First-principles data

crystal; symmetry; theory; result
Pb4CdTe5; Immm; DFT-HSE06; volume 33.3 A^3/atom
CdB2O4; Cccm; DFT-r2SCAN; longest B–X distance (X = first-shell neighbor) 1.501 Å
Hf2LiIn; P4/mmm; DFT-r2SCAN; volume 19.7 A^3/atom
TiPt2Se4Te2; P-3m1; r²SCAN+rVV10; minimum optical phonon frequency ω_min at the Γ point (imaginary modes negative) 26.35 cm^-1